Simulation summary

At the TASK level, Ti_Hf near the a-HfO$_2$/a-SiO$_2$ interface (0.4 Å into the amorphous HfO2 from interface 2, at a site bonded to 7 O) (remark: one site in one model; the glass itself may hold the carrier; includes a wider rearrangement of the stack; not converged with the cell's size; the same calculation in HSE06 missed its lab check) shows a transition level above valence band of amorphous HfO2 (-3/-4) of 4.65 eV. At the HISS level, oxygen vacancy (V_O) close to the interface between amorphous HfO$_2$ and amorphous Al$_2$O$_3$ (0.3 Å into the amorphous Al2O3 from interface 2, at a site bonded to 1 Al + 2 Hf) (remark: one site in one model; a metastable level in HSE06; the same calculation in HSE06 missed its lab check) shows a transition level above valence band of amorphous HfO2 (+1/0) of 3.92 eV.